Computed values

At the r2SCAN+rVV10 level, the etch step Cl2(g) → Cl (on a further Si) + Cl (on the site's own Si and its neighbour Si), with the surface's Si-Si (the named bond) parted (the first reaction of Cl2 near the Si-Si dimer bond of (*Si)2(*SiH)SiCl) on dimer-reconstructed Si(100)-(2×1) surface with each dimer atom capped by one H (cell area 1.18 nm²) shows a ΔZPE of activation from the adsorbed state of -0.02 eV, a zero-point vibrational energy correction to the TS energy, with separated reactants as the zero of energy of 0.00 eV, a zero-point energy change upon adsorption prior to reaction of 0.02 eV and a zero-point energy correction to the reaction energy, from separated reactants to product of 0.04 eV.